When BiGaO<sub>6</sub>S (P312, no. 149) is calculated with DFT-HSE06, the elastic constant C44 is 80.38 GPa, the Poisson's ratio (Hill average) is 0.305, the longitudinal speed of sound in a polycrystal is 6.413 km/s, the transverse speed of sound in a polycrystal is 3.395 km/s and the elastic Debye temperature is 505.2 K. When MnPd<sub>3</sub>Ti<sub>4</sub> (P4/mmm, no. 123) is calculated with MACE-MPA-0 (machine-learned potential), the elastic constant C44 is 56.68 GPa, the Poisson's ratio (Hill average) is 0.363, the longitudinal speed of sound in a polycrystal is 5.221 km/s, the transverse speed of sound in a polycrystal is 2.419 km/s and the elastic Debye temperature is 328.6 K. We ran SevenNet-l3i5 (machine-learned potential) on O<sub>6</sub>Pb<sub>2</sub>RuTa (P4/mmm, no. 123) and found that its elastic constant C44 is 49.93 GPa, its Poisson's ratio (Hill average) is 0.324, its longitudinal speed of sound in a polycrystal is 5.068 km/s, its transverse speed of sound in a polycrystal is 2.586 km/s and its elastic Debye temperature is 363.9 K. We ran SevenNet-0 (machine-learned potential) on AsBaRb (P-62m, no. 189) (on the lattice of KBaAs) and found that its elastic constant C44 is 9.25 GPa, its Poisson's ratio (Hill average) is 0.351, its longitudinal speed of sound in a polycrystal is 2.939 km/s, its transverse speed of sound in a polycrystal is 1.407 km/s and its elastic Debye temperature is 141.9 K. We ran PET-OMat-S (machine-learned potential) on Pd<sub>6</sub>ScTe (P4/mmm, no. 123) and found that its elastic constant C44 is 47.56 GPa, its Poisson's ratio (Hill average) is 0.358, its longitudinal speed of sound in a polycrystal is 4.320 km/s, its transverse speed of sound in a polycrystal is 2.029 km/s and its elastic Debye temperature is 266.8 K. We ran PET-OMat-S+D3(BJ) (machine-learned potential) on Ti2Sn2S5Se3 (P3m1) and found that its elastic constant C44 is 9.74 GPa and its Poisson's ratio (Hill average) is 0.276. We ran MACE-MPA-0 (machine-learned potential) on Ga<sub>3</sub>Ge<sub>2</sub>NbO<sub>14</sub>Sr<sub>3</sub> (P321, no. 150) and found that its elastic constant C44 is 43.24 GPa, its Poisson's ratio (Hill average) is 0.299, its longitudinal speed of sound in a polycrystal is 5.402 km/s, its transverse speed of sound in a polycrystal is 2.891 km/s and its elastic Debye temperature is 397.6 K. We ran SevenNet-l3i5 (machine-learned potential) on Mn<sub>2</sub>NbV<sub>3</sub> (P4/mmm, no. 123) and found that its elastic constant C44 is 59.91 GPa, its Poisson's ratio (Hill average) is 0.380, its longitudinal speed of sound in a polycrystal is 5.878 km/s, its transverse speed of sound in a polycrystal is 2.583 km/s and its elastic Debye temperature is 366.6 K. We ran SevenNet-l3i5 (machine-learned potential) on Al<sub>9</sub>N<sub>2</sub>Y<sub>3</sub> (P-3m1, no. 164) and found that its elastic constant C44 is 30.27 GPa, its Poisson's ratio (Hill average) is 0.278, its longitudinal speed of sound in a polycrystal is 4.819 km/s, its transverse speed of sound in a polycrystal is 2.671 km/s and its elastic Debye temperature is 335.0 K. When AlCo<sub>4</sub>GeTi<sub>2</sub> (P4/mmm, no. 123) is calculated with MACE-MPA-0 (machine-learned potential), the elastic constant C44 is 91.71 GPa, the Poisson's ratio (Hill average) is 0.335, the longitudinal speed of sound in a polycrystal is 6.173 km/s, the transverse speed of sound in a polycrystal is 3.072 km/s and the elastic Debye temperature is 444.4 K. When Al<sub>4</sub>In<sub>2</sub>TbY (P4/mmm, no. 123) is calculated with MACE-MPA-0 (machine-learned potential), the elastic constant C44 is 52.28 GPa, the Poisson's ratio (Hill average) is 0.224, the longitudinal speed of sound in a polycrystal is 4.631 km/s, the transverse speed of sound in a polycrystal is 2.762 km/s and the elastic Debye temperature is 328.2 K. When Nb3Pt5 (P4/mmm) is calculated with PET-OMat-S (machine-learned potential), the elastic constant C44 is 107.5 GPa, the Poisson's ratio (Hill average) is 0.309, the longitudinal speed of sound in a polycrystal is 4.626 km/s, the transverse speed of sound in a polycrystal is 2.433 km/s and the elastic Debye temperature is 319.4 K. When CrO<sub>8</sub>RbSe<sub>2</sub> (P-3, no. 147) is calculated with CHGNet 0.3.0 (machine-learned potential), the elastic constant C44 is 12.28 GPa, the Poisson's ratio (Hill average) is 0.255, the longitudinal speed of sound in a polycrystal is 3.308 km/s, the transverse speed of sound in a polycrystal is 1.896 km/s and the elastic Debye temperature is 248.4 K. When GeLaTe<sub>3</sub> (P-31m, no. 162) is calculated with MACE-MPA-0+D3(BJ) (machine-learned potential), the elastic constant C44 is 13.14 GPa and the Poisson's ratio (Hill average) is 0.314. When Ti3Rh2Cu (P-3m1) is calculated with MACE-MPA-0 (machine-learned potential), the elastic constant C44 is 22.56 GPa, the Poisson's ratio (Hill average) is 0.435, the longitudinal speed of sound in a polycrystal is 5.005 km/s, the transverse speed of sound in a polycrystal is 1.698 km/s and the elastic Debye temperature is 233.6 K. When AgAlO<sub>4</sub>Sn (I-4, no. 82) is calculated with MACE-MPA-0 (machine-learned potential), the elastic constant C44 is 18.46 GPa, the Poisson's ratio (Hill average) is 0.335, the longitudinal speed of sound in a polycrystal is 3.793 km/s, the transverse speed of sound in a polycrystal is 1.891 km/s and the elastic Debye temperature is 247.0 K. We ran DFT-PBEsol on ordered PbSe<sub>0.5</sub>Te<sub>0.5</sub> (P3m1, no. 156) and found that its elastic constant C44 is 8.38 GPa. We ran PET-OMat-S (machine-learned potential) on CdFe<sub>2</sub>Mn (P4/mmm, no. 123) and found that its elastic constant C44 is 55.42 GPa and its Poisson's ratio (Hill average) is 0.319. We ran SevenNet-0 (machine-learned potential) on LaRu12B6 (R-3m) and found that its elastic constant C44 is 49.93 GPa, its Poisson's ratio (Hill average) is 0.390, its longitudinal speed of sound in a polycrystal is 5.211 km/s, its transverse speed of sound in a polycrystal is 2.216 km/s and its elastic Debye temperature is 319.5 K. We ran PET-MAD-S 1.6 (machine-learned potential) on Ga<sub>5</sub>Ru<sub>4</sub>Zn (P4/mmm, no. 123) and found that its elastic constant C44 is 68.00 GPa, its Poisson's ratio (Hill average) is 0.300, its longitudinal speed of sound in a polycrystal is 5.143 km/s, its transverse speed of sound in a polycrystal is 2.747 km/s and its elastic Debye temperature is 381.4 K. We ran PET-OMat-S (machine-learned potential) on GeMnSm (P4/nmm, no. 129) and found that its elastic constant C44 is 39.20 GPa, its Poisson's ratio (Hill average) is 0.262, its longitudinal speed of sound in a polycrystal is 4.120 km/s, its transverse speed of sound in a polycrystal is 2.341 km/s and its elastic Debye temperature is 285.4 K. We ran PET-OMat-S (machine-learned potential) on Al<sub>7</sub>P<sub>6</sub>Sb (R3m, no. 160) and found that its elastic constant C44 is 38.51 GPa, its Poisson's ratio (Hill average) is 0.263, its Vickers hardness (empirical estimate) is 6.385 GPa, its longitudinal speed of sound in a polycrystal is 7.000 km/s, its transverse speed of sound in a polycrystal is 3.973 km/s and its elastic Debye temperature is 469.5 K. When SrY2H8 (P4/mmm) is calculated with SevenNet-l3i5 (machine-learned potential), the elastic constant C44 is 21.40 GPa, the Poisson's ratio (Hill average) is 0.269, the longitudinal speed of sound in a polycrystal is 5.021 km/s, the transverse speed of sound in a polycrystal is 2.825 km/s and the elastic Debye temperature is 382.7 K. We ran SevenNet-l3i5 (machine-learned potential) on Mg<sub>3</sub>Pt<sub>12</sub>W (P4/mmm, no. 123) and found that its elastic constant C44 is 88.33 GPa, its Poisson's ratio (Hill average) is 0.350, its longitudinal speed of sound in a polycrystal is 4.216 km/s, its transverse speed of sound in a polycrystal is 2.026 km/s and its elastic Debye temperature is 271.4 K.